* Ti$_{4}$MnRh$_{3}$ in P4/mmm, #123: DFT (PBEsol) bulk modulus 209 GPa
* Y$_{3}$In$_{3}$Se$_{2}$S$_{4}$ in P1, #1: PET-OMat-S (machine-learned potential) (remark: doubtful: the cells may differ in a second way, such as a distortion that only some of them made, so their differences needn't come from the stated change) bulk modulus 19 GPa
* ZrFePd$_{4}$ in F-43m, #216: PET-OMat-S (machine-learned potential) bulk modulus 147 GPa
* Ga$_{4}$AlBAs$_{4}$Sb$_{2}$ in Cm, #8: DFT (PBEsol) bulk modulus 69 GPa
* TiCrP$_{8}$ in C2, #5: MACE-MPA-0 (machine-learned potential) bulk modulus 94 GPa
* Cs$_{3}$K$_{3}$TeS$_{2}$Se$_{3}$ in R3, #146: DFT (PBEsol) bulk modulus 15 GPa
* IrAlO4 in I41md: MACE-MPA-0 (machine-learned potential) bulk modulus 185 GPa
* ordered Sn$_{2.5}$Ge$_{0.5}$N$_{4}$ in R-3m, #166: DFT (PBEsol) bulk modulus 182 GPa
* AgCu$_{9}$ in P4/m, #83: SevenNet-l3i5 (machine-learned potential) bulk modulus 139 GPa
* Ba2PdGe in R3m: PET-MAD-S 1.6 (machine-learned potential) bulk modulus 16 GPa
* Nb$_{8}$Mo in I4/mmm, #139: PET-MAD-S 1.6 (machine-learned potential) bulk modulus 114 GPa
* NaH in Fm-3m: CHGNet 0.3.0 (machine-learned potential) bulk modulus 33 GPa; vs expt.: bulk modulus = 19 GPa (NaCl)
* Al$_{2}$B$_{5}$N$_{7}$ in C2, #5: PET-OMat-S (machine-learned potential) bulk modulus 293 GPa
* SrCa$_{3}$Zr$_{4}$N$_{8}$ in C2/m, #12: MACE-MPA-0 (machine-learned potential) bulk modulus 155 GPa
* Mg4Zn4SeTe7 in Pmm2: DFT (PBEsol) bulk modulus 44 GPa
* NbW$_{2}$MoS$_{8}$ in Pm, #6: rVV10 bulk modulus 58 GPa
* Zr$_{3}$Rh$_{2}$PdAlIn$_{2}$ in Amm2, #38: MACE-MPA-0 (machine-learned potential) bulk modulus 110 GPa
* Cs$_{3}$K$_{2}$LiBi$_{2}$ in R-3m, #166: MACE-MPA-0 (machine-learned potential) bulk modulus 12 GPa
* YAlCO in R-3m: MACE-MPA-0 (machine-learned potential) bulk modulus 156 GPa
* orthorhombic Ca2HfThBr12 in Pmm2: r2SCAN+D3(BJ) bulk modulus 24 GPa
* H$_{2}$HgNBr in Pmma, #51: DFT-LDA bulk modulus 47 GPa
* Cr$_{2}$Rh$_{3}$Pt$_{4}$ in C2/m, #12: SevenNet-0 (machine-learned potential) (remark: not the ground state) bulk modulus 223 GPa
* Sr$_{2}$HfPbO$_{6}$ in P2$_{1}$/c, #14: DFT (PBEsol) bulk modulus 143 GPa
* Ba2La2CoTe2O12 in R-3: r2SCAN meta-GGA bulk modulus 108 GPa